Simulation summary

Sc2CF2 (R-3m, #166) | HISS | calculated minimum vertical band gap 2.810 eV
ZnSrOTe (P6_3mc, #186), -1.5% (10-10) biaxial strain | r²SCANh | calculated minimum vertical band gap 3.072 eV